Simulation summary

According to rVV10, Ta2W3S8Se2 (Cm) has a formation energy of -0.91 eV atom⁻¹. At the PET-OMat-S (machine-learned potential) level, Pt₂TiZrSe₆Te₂ (Cm, No. 8) (remark: doubtful: it includes the strain energy of another functional's geometry) shows a formation energy of -0.77 eV atom⁻¹. At the SG4 level, Ag₂PtBa₄ (C2/m, No. 12) (remark: doubtful: it includes the strain energy of another functional's geometry) shows a formation energy of -0.31 eV atom⁻¹. According to r²SCAN-L, Sn₄Rh₆La (P-6m2, No. 187) (remark: doubtful: it includes the strain energy of another functional's geometry) has a formation energy of -0.55 eV atom⁻¹. At the PBEsol level, Bi₂AgO₃F (P2₁/m, No. 11) shows a formation energy of -1.21 eV atom⁻¹. At the r2SCAN level, FrAgSnCl6 (P312) shows a formation energy of -1.32 eV atom⁻¹. According to PBEsol, Mg₂Ge₂P₃Sb (C2, No. 5) has a formation energy of -0.21 eV atom⁻¹. According to r2SCAN, V₄GeSiN₂ (P-6m2, No. 187) has a formation energy of -0.81 eV atom⁻¹. At the rev-vdW-DF2 level, InAl₃Se₄ (Cm, No. 8) shows a formation energy of -0.67 eV atom⁻¹. According to r2SCAN, Y₃C₂ (R-3m, No. 166) has a formation energy of -0.49 eV atom⁻¹. At the MACE-MPA-0 (machine-learned potential) level, Ta3Nb3Co4Cu2 (I4/mmm) shows a formation energy of -0.04 eV atom⁻¹. According to LDA, AlIn₂F₆ (C2/m, No. 12) (remark: doubtful: it includes the strain energy of another functional's geometry) has a formation energy of -2.85 eV atom⁻¹. At the PBEsol level, HfYN₂ (R-3m, No. 166) shows a formation energy of -1.93 eV atom⁻¹. According to HSE06, Cu₄Lu₃YC₄ (I-42m, No. 121) has a formation energy of -0.23 eV atom⁻¹. According to r2SCAN, Sr4AlGa5 (Amm2) has a formation energy of -0.51 eV atom⁻¹. At the MACE-MPA-0 (machine-learned potential) level, Ta7Ni6 (R-3m) shows a formation energy of -0.27 eV atom⁻¹. According to MACE-MPA-0 (machine-learned potential), Nb₄Sr₃Ba₂O₁₅ (P3m1, No. 156) has a formation energy of -3.01 eV atom⁻¹. At the mBEEF level, La6InPbGe (P-6) (remark: doubtful: it includes the strain energy of another functional's geometry) shows a formation energy of -0.58 eV atom⁻¹. According to HSE06, Sc6As4TeS (C2/m) has a formation energy of -1.65 eV atom⁻¹. According to MACE-MPA-0 (machine-learned potential), Ba8ZnHg3O12 (P1) has a formation energy of -2.01 eV atom⁻¹. At the r2SCAN level, BaCa3Co2Na2N2 (Fmmm) shows a formation energy of -0.14 eV atom⁻¹. According to LAK, ZnNiLa (P-62m, No. 189) (remark: doubtful: it includes the strain energy of another functional's geometry) has a formation energy of -0.29 eV atom⁻¹. At the N12 level, Hf3Se (Cmcm) (remark: doubtful: it includes the strain energy of another functional's geometry) shows a formation energy of -0.58 eV atom⁻¹. At the MACE-MPA-0 (machine-learned potential) level, BiSn₂Ga₂ (I4/mmm, No. 139) shows a formation energy of 0.05 eV atom⁻¹.